First-principles data

ordered ZnSe0.75S0.25 (No. 215)
functional: rSCAN
volume: 21.7 Å^3/atom